Calculated properties

Formula, Case, Functional, Remark, Result
"EtSH adsorbed on GaN(0001), with NH2 on three in four of the top Ga atoms and NH3 on the rest", "coverage 0.95 × 10¹⁴ cm⁻², molecular state", r²SCAN+rVV10, not checked against measurements; the slab has an unscreened polarization field, adsorption energy (negative if bound) -0.40 eV
"Si(OEt)4 adsorbed on TiN(111), with a full layer of O in the places of the next N, and H on one O in three", "coverage 0.62 × 10¹⁴ cm⁻², molecular state", rev-vdW-DF2, not checked against measurements; an idealized termination, adsorption energy (negative if bound) -1.13 eV
CHF3 adsorbed on a freestanding graphene sheet, "coverage 0.77 × 10¹⁴ cm⁻², molecular state", r²SCAN+rVV10, not checked against measurements, adsorption energy (negative if bound) -0.22 eV
PH3 on chlorine-terminated monoclinic HfO2(-111) with terminal and bridging Cl densities of 2.3 and 6.9 per nm², "coverage 0.76 × 10¹⁴ cm⁻², molecular state", HSE06-D3//r²SCAN+rVV10, not checked against measurements, adsorption energy (negative if bound) -0.32 eV
HBr adsorbed on Al-terminated γ-TiAl(110), -, rev-vdW-DF2, this method missed its lab check, adsorption energy E_ads (negative = bound) -0.29 eV
MoOCl adsorbed on the Si-terminated Mo3Si(110) surface, -, RPBE//rev-vdW-DF2, the same calculation in rev-vdW-DF2 missed its lab check, "adsorption energy E_ads (negative = bound) -3.94 eV; formation energy taking Mo(s), HCl(g), H2O(g) and H2(g) as the reference states -1.19 eV"
Al(C2H5)2(MeCp) adsorbed on Al/Sc-terminated Al3Sc(111), -, rev-vdW-DF2, this method missed its lab check, "adsorption energy E_ads (negative = bound) -1.67 eV; formation energy, ΔE_form, using solid Al, CH4 gas and H2 gas as references 7.49 eV"
aniline adsorbed on bare α-Al2O3(0001), "coverage 0.73 × 10¹⁴ cm⁻², molecular state", ωB97M-V//r²SCAN+rVV10, -, adsorption energy (negative if bound) -2.32 eV
CH2CCH2 adsorbed on Si-terminated tetragonal WSi2(112), -, r²SCAN+rVV10//rev-vdW-DF2, the same calculation in rev-vdW-DF2 missed its lab check, adsorption energy E_ads (negative = bound) -2.21 eV; ΔE_form (ref. CH4(g) and H2(g)) 2.99 eV
cyclo-C(CH2CH3)CH2CH2CH2CH2CH_ads at the Ru(10-15) surface, -, r²SCAN+rVV10//rev-vdW-DF2, the same calculation in rev-vdW-DF2 missed its lab check, adsorption energy E_ads (negative = bound) -2.56 eV; ΔE_form (ref. CH4(g) and H2(g)) 4.63 eV
PH3 adsorbed on bare bixbyite Y2O3(111), "coverage 0.52 per nm², intact", ωB97M-V//r²SCAN+rVV10, not checked against measurements, adsorption energy (negative if bound) -0.64 eV
Co(acac)2 adsorbed on Co/Si-terminated CoSi(100), acac: acetylacetonate, rev-vdW-DF2, this method missed its lab check, "adsorption energy E_ads (negative = bound) -2.90 eV; formation energy taking Co(s), CH4(g), H2O(g) and H2(g) as the reference states 8.48 eV"